Computed values

amorphous SiO2 with 4.1 OH per nm², reaction O-H* + Ru(EtCp)(NC4H4) → O-Ru(EtCp)* + pyrrole (Ru(EtCp)(NC4H4) = (ethylcyclopentadienyl)(pyrrolyl)ruthenium) at a full inhibitor layer of acetic acid (bound by AcOH + OH* → C2H3O2* + H2O; 3.4 per nm²), less one molecule per cell,, 1.45 nm² cell; optB88-vdW//r2SCAN+rVV10 (remark: not checked against measurements; one patch of a glass that a learned potential made; the slab has a lower form); apparent barrier (transition state vs. separated reactants) -0.08 eV; E<sub>TS</sub> − E<sub>IS</sub>, with the adsorbed state as initial state (IS) 1.23 eV; ΔE‡ shift of the TS level by the inhibitor (inhibited − uninhibited, best site on each) 0.70 eV; ΔE, separated reactants → adsorbed products -0.30 eV; overall reaction energy, separated reactants to separated products 0.37 eV